Q: What does hybrid DFT (HSE06) give for Sr2CdO3 (Cmcm)?
A: The formation enthalpy is -2.15 eV atom⁻¹.

Task: estimate the r2SCAN+U result for Cr8Hf7WF48 (I4/mmm).
Answer: formation enthalpy -3.43 eV atom⁻¹

Q: What does DFT (r2SCAN) give for HfCu2 (P6/mmm)?
A: The formation enthalpy is -0.14 eV atom⁻¹.

Q: What does DFT (r2SCAN) give for Mn2Fe3Ga3 (C2/m)?
A: The formation enthalpy is -0.13 eV atom⁻¹.

Task: estimate the r2SCAN+U result for Ni8Co3Sn(PO4)8 (P1).
Answer: formation enthalpy -1.98 eV atom⁻¹

Q: What does DFT (r2SCAN) give for Ca2GeN2 (P4_2/mbc)?
A: The formation enthalpy is -0.97 eV atom⁻¹.

Task: estimate the hybrid DFT (HSE06) result for Cd2GeTe4 (I-4).
Answer: formation enthalpy -0.35 eV atom⁻¹

Task: estimate the DFT (r2SCAN) result for Cu16Fe8CrSi7Se32 (C2).
Answer: formation enthalpy -0.37 eV atom⁻¹

Task: estimate the DFT (r2SCAN) result for Tl6Te3S (C2/m).
Answer: formation enthalpy -0.33 eV atom⁻¹

Task: estimate the DFT-PBEsol result for L21 Ru2VGa.
Answer: formation enthalpy -0.46 eV atom⁻¹

Task: estimate the DFT (r2SCAN) result for Ba2CuO2Br (R-3m).
Answer: formation enthalpy -2.27 eV atom⁻¹

Q: What does DFT (r2SCAN) give for ruthenium metal (Ru) (Fm-3m)?
A: The formation enthalpy is 0.12 eV atom⁻¹.

Q: What does DFT (r2SCAN) give for ScTi3N (Pmn21)?
A: The formation enthalpy is -0.79 eV atom⁻¹.

Q: What does r2SCAN+rVV10 give for Zn2SnO4 (I-42d)?
A: The formation enthalpy is -1.64 eV atom⁻¹.

Task: estimate the DFT (r2SCAN) result for Sr6La2Al5Ta3O24 (R-3m).
Answer: formation enthalpy -3.42 eV atom⁻¹

Task: estimate the DFT (r2SCAN) result for PrPdZn (P-62m).
Answer: formation enthalpy -0.69 eV atom⁻¹

Task: estimate the r2SCAN+rVV10 result for HgIn4Se3 (Pmn2_1).
Answer: formation enthalpy -0.37 eV atom⁻¹

Task: estimate the DFT (r2SCAN) result for NaCdGe (P21/c).
Answer: formation enthalpy -0.14 eV atom⁻¹

Q: What does DFT (r2SCAN) give for Zr2AuSb3 (P-4m2)?
A: The formation enthalpy is -0.62 eV atom⁻¹.

Task: estimate the optB86b-vdW result for mercuric telluride (HgTe) (P3_221).
Answer: formation enthalpy -0.07 eV atom⁻¹
As measured, HgTe (F-43m) has a formation enthalpy of -7.6 kcal/mol (298 K).

Task: estimate the r2SCAN+rVV10 result for Mg5Al7O16 (P2/m).
Answer: formation enthalpy -3.16 eV atom⁻¹

Q: What does DFT (r2SCAN) give for LiPd (P-6m2)?
A: The formation enthalpy is -0.41 eV atom⁻¹.

Q: What does DFT (r2SCAN) give for Ce2Co12Si7 (P-6)?
A: The formation enthalpy is -0.44 eV atom⁻¹.

Task: estimate the DFT-PBEsol result for V2GaN MAX phase.
Answer: formation enthalpy -0.90 eV atom⁻¹

Q: What does DFT (r2SCAN) give for Ca2Rh3Al5 (Ibam)?
A: The formation enthalpy is -0.74 eV atom⁻¹.

Q: What does r2SCAN+U give for BaCaMoF7 (P2_1/c)?
A: The formation enthalpy is -3.65 eV atom⁻¹.

Q: What does optB86b-vdW give for LiGe3AsTe5 (Cm)?
A: The formation enthalpy is -0.21 eV atom⁻¹.

Q: What does DFT (r2SCAN) give for Bi2GeTe4 (R-3m)?
A: The formation enthalpy is -0.19 eV atom⁻¹.
Experimentally, Bi2GeTe4 (R-3m) has a formation enthalpy of -114 kJ/mol, or -0.169 eV/atom.

Task: estimate the DFT (LDA) result for HoHfGe (P4/nmm).
Answer: formation enthalpy -0.71 eV atom⁻¹

Task: estimate the DFT-PBEsol result for YHf3N4 (P6_3/mmc).
Answer: formation enthalpy -1.89 eV atom⁻¹

Q: What does DFT (r2SCAN) give for AgPdZr2F11 (C2/m)?
A: The formation enthalpy is -3.13 eV atom⁻¹.

Task: estimate the r2SCAN+rVV10 result for Cs2K2OBr2 (I4/mmm).
Answer: formation enthalpy -1.71 eV atom⁻¹